indium zinc oxide (amorphous, 2 In per 1 Zn), In atom (with a share of the trapped electrons; neighbours O at 2.11, 2.14, 2.17 and 2.19 Å; nearest metal In at 2.92 Å; 4.39 Å from the defect) at interstitial H (charge -1; as a hydroxyl; nearest metals Zn at 2.5 Å, Zn at 2.6 Å, Zn at 2.6 Å, In at 2.7 Å and In at 2.8 Å) by r2SCAN (remark: not checked against measurements; a learned potential made the glass; it may ionize in a larger cell; metals trap two of the electrons, and in HSE06 such forms are almost never as stable as charge +1; without the cell's charged background, about 0.2 eV higher per unit of positive charge; with the core hole its sign may differ) → initial-state contribution to the In 1s binding energy shift from the average over In atoms in the defect-free film 0.41 eV, initial-state In 1s core-level binding energy shift relative to the same atom in the defect-free structure 0.12 eV